Q: What does r²SCAN give for trigonal TiSiC2 (No. 156) (+2.25% uniaxial strain along [11-20], other dimensions held) (remark: doubtful: the k-points may have missed a band edge, or a crossing of bands)?
A: The hole effective mass (harmonic mean over directions) is 0.427 m_e.

Q: What does LDA give for cubic HfPtSi (No. 216) (+1.2% biaxial strain in the (001) plane)?
A: The hole effective mass (harmonic mean over directions) is 0.417 m_e.